Simulation summary

compound & space group & system & theory & remark & theoretical band gap [eV] & experimental value \\
\hline
SnZrTe4 & No. 10 & ultrathin sheet, 2-layer stack & rMS-RPBEl & - & 0.00 & - \\
Ga3NiCo2 & No. 123 & (110) surface, thickness t = 7.9 Å & r²SCAN+rVV10 & - & 0.00 & - \\
Pt3Rh & No. 221 & (111) surface, thickness t = 4.5 Å & HSE06 & - & 0.00 & - \\
NbMo2SSe5 & Cm & - & r²SCAN+D3(BJ) & - & 0.00 & - \\
Zn4Al & - & (10-11) film, about 10 Å thick ({733} on the underlying cubic axes), with Ag for the outermost Zn & r2SCAN & - & 0.00 & - \\
ZnSnSbBi & No. 160 & (11-20) surface, thickness t = 9.1 Å & PBEsol & - & 0.00 & - \\
Ga2PdRu & No. 123 & (110) surface, thickness t = 6.5 Å & HSEsol & - & 0.00 & - \\
Sn3CuAu & No. 2 & (100) surface, thickness t = 7.7 Å & HSEsol & - & 0.00 & - \\
LaRh4Ge2 & P42/mnm & (001) surface, 9.7 Å film & HSE06 & - & 0.00 & - \\
GaAgMgCa & No. 216 & (110) surface, thickness t = 9.8 Å & HSEsol & - & 0.00 & - \\
W3V5 & No. 65 & - & HISS & - & 0.00 & - \\
CuRuCaSi2 & - & (100)-oriented film, thickness ~8 Å, La replacing the outermost Ca atoms & HSE12s & - & 0.00 & - \\
SrY2Te4 & Cmcm & - & PBEsol & - & 0.28 & - \\
Ba2ScO4 & I4/mmm & (001) surface, 6.6 Å film & r²SCAN+rVV10 & - & 0.00 & - \\
ReTl2Cl2Br4 & No. 12 & - & optB88-vdW & not the ground state & 0.48 & - \\
In5Ir & No. 140 & (100) surface, thickness t = 7.1 Å & BEEF-vdW & - & 0.00 & - \\
AgInSe2O8 & C2/m & - & WC & - & 0.89 & - \\
Zr4NiGa & I422 & (100) surface, 13.3 Å film & r²SCAN+rVV10 & - & 0.00 & - \\
V3Ti & No. 129 & (101) surface, thickness t = 8.7 Å & HSE06 & - & 0.00 & - \\
MgY2Te4 & C2/m & (010) surface, 8.5 Å film & LDA & - & 1.70 & - \\
CuNb2 & No. 140 & (101) surface, thickness t = 9.5 Å & HSE06 & - & 0.00 & - \\
CuAuBa2As2 & No. 187 & (11-20) surface, thickness t = 4.4 Å & HSE06 & - & 1.42 & - \\
GaCuMn & No. 187 & (11-20) surface, thickness t = 4.1 Å & PBEsol+DMFT & - & 0.00 & - \\
Nb4Ta2CN5 & No. 12 & - & PBEsol & - & 0.00 & - \\
Bi2Mg2Ba & No. 139 & (101) surface, thickness t = 17.6 Å & PBEsol & - & 0.30 & - \\
Hf4CN3 & No. 123 & (110) surface, thickness t = 11.3 Å & r²SCAN+D3(BJ)+SOC & - & 0.00 & - \\
SnInPd3 & No. 12 & - & HSE06 & - & 0.00 & - \\
Cs2RuO2Cl4 & I4/mmm & (100) surface, 14.5 Å film & HSE06 & - & 2.99 & - \\
ordered CuTe0.125Se0.375S0.5 & No. 1 & - & PBEsol & - & 0.00 & - \\
ZnO & No. 61 & (100) surface, thickness t = 8.2 Å & HSE06 & - & 2.90 & bulk ZnO (adamantine, P63mc): band gap = 3.3 eV (300 K) \\
AuMg2Sr & No. 63 & (110) surface, thickness t = 8.2 Å & HSE06 & - & 0.00 & - \\
Ni3Ti5 & No. 229 & - & PBEsol & - & 0.00 & - \\